Computed values

PET-OMAD-S (machine-learned potential) gives Pb₃HgTe₄ (C2/m, monoclinic) a K0 of 43 GPa.
MACE-MPA-0 (machine-learned potential) gives PdNi₂In (P4/mmm, tetragonal) an elastic stiffness coefficient c44 of 82.63 GPa, a Poisson's ratio (Hill) of 0.317, a longitudinal wave speed cL in a polycrystal of 4.694 km/s, a polycrystalline transverse sound velocity of 2.432 km/s and a Debye temperature ΘD from the average sound velocity of 334.1 K.
r²SCAN+rVV10 predicts that NiAuPb₂ (P-3m1, trigonal) has a cell volume per atom of 21.4 Å³ per atom.
optB88-vdW gives CuHg₂GaTe₄ (I-42m, tetragonal) (remark: doubtful: it includes the strain energy of another functional's geometry) an E_form of -0.15 eV atom⁻¹.